Computed values

LDA gives the (100) surface of Au4InSi [P-1] (13.4 Å film) (remark: doubtful: the cells may differ in a second way, such as a distortion that only some of them made, so their differences needn't come from the stated change) an average DOS within approximately ±0.2 eV of the Fermi level of 0.326 states/eV per atom.
r²SCAN predicts that La3AuAg3(010) [Imm2] (t_film = 9.4 Å) has an average DOS within approximately ±0.2 eV of the Fermi level of 1.003 states/eV per atom.
HSE06 predicts that Ti2Mo2N3(100) [I4/mmm] (t_film = 4.2 Å) has an average DOS within approximately ±0.2 eV of the Fermi level of 0.437 states/eV per atom.
HSE06 predicts that the (100) surface of CrFe2Rh [I4/mmm] (3.6 Å film) has an average DOS within approximately ±0.2 eV of the Fermi level of 0.428 states/eV per atom, a near-EF spin polarization of 25.21 % and a highest spin magnetic moment among all atomic sites of 3.312 Bohr magnetons.
vdW-DF2 predicts that TaMo6(0001) [R-3m] (t_film = 12.7 Å) has an average DOS within approximately ±0.2 eV of the Fermi level of 0.957 states/eV per atom.
HSE06 predicts that ScSeS(100) [P2_1] (t_film = 11.0 Å) (remark: doubtful: the cell's symmetry or starting geometry may have kept it from a lower structure) has an average DOS within approximately ±0.2 eV of the Fermi level of 0.056 states/eV per atom.
HSEsol predicts that ScPtNiGa(10-10) [P6_3mc] (t_film = 14.4 Å) has an average DOS within approximately ±0.2 eV of the Fermi level of 0.468 states/eV per atom.
r²SCAN predicts that MgMn2Rh3 [P4/mmm] has an average DOS within approximately ±0.2 eV of the Fermi level of 0.903 states/eV per atom, a near-EF spin polarization of 61.55 % and a highest spin magnetic moment among all atomic sites of 3.772 Bohr magnetons.
r²SCAN-L gives a slab cut parallel to the (100) plane of Sc5GeS5 (roughly 11 angstroms thick, using the ordered phase's crystallographic axes) an average DOS within approximately ±0.2 eV of the Fermi level of 0.390 states/eV per atom.
HSEsol gives Ba3CuIn [C2/m] an average DOS within approximately ±0.2 eV of the Fermi level of 0.823 states/eV per atom.
optB86b-vdW predicts that BaMg2AgZn(100) [I4mm] (t_film = 6.8 Å) (remark: doubtful) has an average DOS within approximately ±0.2 eV of the Fermi level of 0.764 states/eV per atom.
PBEsol gives a slab cut parallel to the (100) plane of Zr4PtCu (thickness ~10 Å, Ti replacing the outermost Zr atoms) an average DOS within approximately ±0.2 eV of the Fermi level of 1.315 states/eV per atom.
PBEsol gives Mn2Rh3Ge(010) [Cmmm] (t_film = 6.4 Å) an average DOS within approximately ±0.2 eV of the Fermi level of 0.832 states/eV per atom, a near-EF spin polarization of 26.61 % and a highest spin magnetic moment among all atomic sites of 3.889 Bohr magnetons.
r²SCAN predicts that Y2CoSi2 [C2/m] has an average DOS within approximately ±0.2 eV of the Fermi level of 0.544 states/eV per atom, a near-EF spin polarization of 31.53 % and a highest spin magnetic moment among all atomic sites of 0.950 Bohr magnetons.
HSE06 gives Zr4Mn [I4/m] an average DOS within approximately ±0.2 eV of the Fermi level of 0.733 states/eV per atom.
r²SCAN+rVV10 predicts that CoNi2Sn4 [C2/m] has an average DOS within approximately ±0.2 eV of the Fermi level of 0.521 states/eV per atom.
r²SCAN predicts that NbNiAl2(110) [P4/mmm] (t_film = 6.0 Å) has an average DOS within approximately ±0.2 eV of the Fermi level of 0.651 states/eV per atom.
r²SCAN gives a (101) film of MgTi2Ir2 (about 11 Å thick (on the ordered crystal's own axes), with Rh for the outermost Ir) an average DOS within approximately ±0.2 eV of the Fermi level of 0.678 states/eV per atom.
r²SCAN+rVV10 gives Ni4Cu3Zn [I4/mmm] (remark: doubtful) an average DOS within approximately ±0.2 eV of the Fermi level of 1.183 states/eV per atom.
HSEsol predicts that the (11-20) surface of Mg2CuAl [P63/mmc] (10.9 Å film) has an average DOS within approximately ±0.2 eV of the Fermi level of 0.286 states/eV per atom.
PBEsol predicts that Ir2Co5(11-20) [R-3m] (t_film = 5.2 Å) has an average DOS within approximately ±0.2 eV of the Fermi level of 1.336 states/eV per atom, a near-EF spin polarization of -26.68 % and a highest spin magnetic moment among all atomic sites of 1.903 Bohr magnetons.
LDA gives Hf3Mo2Pd [Cmmm] an average DOS within approximately ±0.2 eV of the Fermi level of 1.002 states/eV per atom.
PBEsol+SOC predicts that U2Co3Si(10-10) [P6_3/mmc] (t_film = 8.7 Å) has an average DOS within approximately ±0.2 eV of the Fermi level of 1.755 states/eV per atom, a highest spin magnetic moment among all atomic sites of 1.265 Bohr magnetons and a largest single-atom μ_orb (magnitude) of 0.874 Bohr magnetons.
r²SCAN+SOC predicts that PtAu3(11-20) [P-6m2] (t_film = 8.4 Å) (remark: doubtful) has an average DOS within approximately ±0.2 eV of the Fermi level of 0.429 states/eV per atom.
PBEsol gives the (001) surface of Sc4In2O [I4/mmm] (15.1 Å film) an average DOS within approximately ±0.2 eV of the Fermi level of 0.531 states/eV per atom.
HSE12s predicts that ZrIrGa2(001) [Cmcm] (t_film = 12.8 Å) (remark: doubtful) has an average DOS within approximately ±0.2 eV of the Fermi level of 0.213 states/eV per atom.
rVV10 predicts that Nb2WS5Se [Cm] has an average DOS within approximately ±0.2 eV of the Fermi level of 0.680 states/eV per atom, an arithmetic mean of the Voigt and Reuss shear moduli of 29.44 GPa, an E_VRH of 74.37 GPa and a Poisson's ratio (Voigt–Reuss–Hill average) of 0.263.
PBEsol predicts that a slab cut parallel to the (110) plane of Ti4AlSb (film thickness ~10 Å, plane indexed on the ordered lattice, Ta replacing the outermost Ti atoms) has an average DOS within approximately ±0.2 eV of the Fermi level of 1.166 states/eV per atom.
PBEsol gives Fe2Pd3Au [P4/mmm] an average DOS within approximately ±0.2 eV of the Fermi level of 0.684 states/eV per atom, a near-EF spin polarization of -54.63 %, an arithmetic mean of the Voigt and Reuss shear moduli of 68.05 GPa, an E_VRH of 182.5 GPa, an elastic constant C11 of 313.5 GPa and an elastic constant C12 of 99.97 GPa.
r²SCAN gives CrMoAs2(010) [Pmc2_1] (t_film = 6.2 Å) an average DOS within approximately ±0.2 eV of the Fermi level of 0.606 states/eV per atom.
PBEsol gives the (100) surface of BaPtGa3 [I4mm] (6.7 Å film) an average DOS within approximately ±0.2 eV of the Fermi level of 0.656 states/eV per atom.
HSE06 gives TiNiGe2(100) [P4/nmm] (t_film = 5.5 Å) an average DOS within approximately ±0.2 eV of the Fermi level of 0.489 states/eV per atom.